Computed values

* a-InGaZnO4, Zn atom (bonded to 4 O at 1.91 to 2.06 Å), defect-free, quenched sample 1: r2SCAN with semicore states (remark: such values missed their lab check; a learned potential made the glass) quadrupole coupling C_Q of ⁶⁷Zn 23.2 MHz